First-principles data

SnSrF₆ [Fm3̄m], F vacancy defect (Vac_{F}) by DD-RSH-CAM => trap level Et − Ev (+/0) 9.25 eV, trap depth Ec − Et (+/0) 4.39 eV, trap level Et − Ev (0/-) 10.51 eV, trap depth Ec − Et (0/-) 3.12 eV
Sr2YAg5S6 [C2/m], S vacancy, site 4i at 0.16 0 0.11 by r2SCAN with HSE06 band edges => trap level Et − Ev (2+/0) 0.53 eV, trap depth Ec − Et (2+/0) 1.76 eV, trap level Et − Ev (0/-) 2.28 eV, trap depth Ec − Et (0/-) 0.01 eV
chalcopyrite lithium aluminum telluride, Al-on-Te antisite defect (Al_{Te}) by HSE (remark: further charges may be stable) => trap level Et − Ev (3+/+) 0.47 eV, trap depth Ec − Et (3+/+) 2.61 eV, trap level Et − Ev (+/0) 1.51 eV, trap depth Ec − Et (+/0) 1.57 eV, trap level Et − Ev (0/-) 2.09 eV, trap depth Ec − Et (0/-) 0.99 eV
petedunnite (ZnCaSi₂O₆) [C2/c], Li substitutional on Ca (Li_{Ca}) by r2SCAN with HSE06 band edges (remark: further charges may be stable) => trap level Et − Ev (0/-) 1.28 eV, trap depth Ec − Et (0/-) 4.90 eV
alpha-zinc pyrovanadate, vanadium vacancy defect (Va_{V}) by HSE (remark: further charges may be stable) => trap level Et − Ev (+/0) 1.47 eV, trap depth Ec − Et (+/0) 2.56 eV, trap level Et − Ev (0/-) 1.98 eV, trap depth Ec − Et (0/-) 2.06 eV, trap level Et − Ev (-/2-) 2.91 eV, trap depth Ec − Et (-/2-) 1.12 eV
guanajuatite (bismuth triselenide), Sn substitutional on Bi (Sn_{Bi}), site 4c at 0.01 0.25 0.17 by HSE (remark: further charges may be stable) => trap level Et − Ev (+/-) 0.60 eV, trap depth Ec − Et (+/-) 0.93 eV
hafnium titanate (HfTiO₄) [I4₁/a], H interstitial (Hᵢ) by HSE => trap level Et − Ev (+/0) 3.77 eV, trap depth Ec − Et (+/0) 1.19 eV, trap level Et − Ev (0/-) 4.61 eV, trap depth Ec − Et (0/-) 0.35 eV
Cu₂Sr₄O₇ [P2₁/c], C substitutional on O (C_{O}), site 4e at 0.0 0.51 0.77 by HSE (remark: further charges may be stable) => trap level Et − Ev (2+/+) 0.77 eV, trap depth Ec − Et (2+/+) 1.40 eV
cesium hydroxide (CsOH) [Pnma], C substitutional on O (C_{O}) by HSE (remark: further charges may be stable) => trap level Et − Ev (0/-) 4.19 eV, trap depth Ec − Et (0/-) 1.24 eV
PtP₂O₆ [Pmna], Cl substitutional on O (Cl_{O}), site 8i at 0.11 0.26 0.83 by HSE => trap level Et − Ev (+/0) 2.38 eV, trap depth Ec − Et (+/0) 2.01 eV, trap level Et − Ev (0/-) 2.44 eV, trap depth Ec − Et (0/-) 1.95 eV
β-molybdenum disilicide [P6₂22], Sb substitutional on Si (Sb_{Si}) by r2SCAN with HSE06 band edges => trap level Et − Ev (+/0) 0.54 eV, trap depth Ec − Et (+/0) 0.00 eV
Pt₃Rb₂S₄ [Fmmm], Cr substitutional on Pt (Cr_{Pt}), site 8e at 0.25 0.25 0 by r2SCAN+rVV10 with HSE06 band edges (remark: further charges may be stable) => trap level Et − Ev (+/0) 0.46 eV, trap depth Ec − Et (+/0) 1.91 eV
gallia (Ga₂O₃) [Pbcn], Mg substitutional on Ga (Mg_{Ga}) by r2SCAN with HSE06 band edges (remark: further charges may be stable) => trap level Et − Ev (0/-) 1.17 eV, trap depth Ec − Et (0/-) 3.12 eV; vs measured: Ga2O3 (β, C2/m): defect level above the valence band = 1.1 eV (single crystal, for Mg, acceptor (0/-), level assumed equal to activation energy, resistivity activation energy)
BiSrO₂Br [Cmcm], Sn substitutional on Bi (Sn_{Bi}) by HSE => trap level Et − Ev (+/0) 1.59 eV, trap depth Ec − Et (+/0) 2.66 eV, trap level Et − Ev (0/-) 2.07 eV, trap depth Ec − Et (0/-) 2.18 eV
indium antimonate (InSbO₄) [P2₁/c], F substitutional on O (F_{O}), site 4e at 0.17 0.17 0.37 by HSE => trap level Et − Ev (+/0) 2.71 eV, trap depth Ec − Et (+/0) 0.02 eV
NaCl-type barium sulphide, native S interstitial (Sᵢ) by HSE => trap level Et − Ev (2+/0) 0.52 eV, trap depth Ec − Et (2+/0) 2.59 eV, trap level Et − Ev (0/2-) 2.86 eV, trap depth Ec − Et (0/2-) 0.26 eV